DFT-PBEsol predicts that TaBe12 [I4/mmm] has a volume of 8.6 Å³ per atom.